DFT (LDA) predicts that the copper gallium germanide CuGaGe [F-43m] (remark: doubtful) has a mean density of states in a window of roughly ±0.4 eV centred on EF of 0.327 states/eV per atom.

r2SCAN-L gives Fe substituting for Ru in BaNiRuGe2 [I-4m2] (1 in 5) (remark: doubtful: it includes the strain energy of another functional's geometry) a substitution energy of 0.8 eV.

r2SCAN+rVV10 predicts that a S-on-N substitution (next to 3 Ta and 3 W) in tantalum tungsten nitride TaW3N4 [P-6m2] (1 out of 16) has a mean density of states in a window of roughly ±0.4 eV centred on EF of 0.417 states/eV per atom.

r2SCAN+D3(BJ)-ATM gives a 2D sheet of CdI2 (cadmium iodide) [R-3m] (2L) a reciprocal of the direction-averaged inverse hole effective mass of 0.647 mₑ.